Computed values

* Be2ZnHg5S8 (C2): r²SCAN calculated direct gap E_g,dir 1.056 eV
* ScY6GaN8 (P3m1): SOGGA11-X calculated E_g 3.79 eV
* Sc2Sb2Se3Te3 (Pm), at 2 GPa: HSE06+D3 calculated E_g 0.57 eV
* V2C (Pnma): r²SCAN formation energy from the elements -0.61 eV per atom; vs experiment: V2C (phase not stated): formation enthalpy = -147.5 kJ/mol, or -0.5096 eV/atom (298 K)
* MnCoPd2Ni2 (P2/m, #10): GGA-PBEsol frequency of the lowest Γ-point optical mode (negative values denote imaginary frequencies) 68.01 cm-1
* HgZn3Se3Te (R3m, #160): Stillinger-Weber (force field) (remark: without LO-TO splitting) highest Γ-point phonon frequency 321 cm-1
* Nb5Pb (Cmmm, #65): r²SCAN longest Pb bond length in the first coordination shell 3.497 angstrom
* C10H6Br2N2O4 (P-1, #2), pressure: 1 GPa: optB88-vdW calculated direct gap E_g,dir 1.317 eV
* Cr2Al (P-3m1, #164), FM configuration: WC calculated E_g 0.00 eV
* LiCa2RuO6 (I4/m, #87), +1.6% [110] uniaxial strain: HSE06 (remark: doubtful: the cells may differ in a second way, such as a distortion that only some of them made, so their differences needn't come from the stated change) V/N 11.1 Å3/atom
* C18H10F2N2O4 (P-1, #2): SevenNet-l3i5 (machine-learned potential) (remark: doubtful: it includes the strain energy of another functional's geometry) formation energy from the elements -0.32 eV per atom
* MnCo4Ni4 (I4/mmm, #139): MACE-MPA-0 (machine-learned potential) frequency of the lowest Γ-point optical mode (negative values denote imaginary frequencies) 146.8 cm-1